Formula, Case, Method, Remark, Segregation energy from an interstitial site in bulk Rh (negative if bound) [eV]
sigma-5 (210)[001] symmetric tilt grain boundary in fcc Rh with N impurity, "most favorable interstitial site, 1 solute per 0.81 nm² of boundary", r2SCAN, this method missed its lab check, -1.19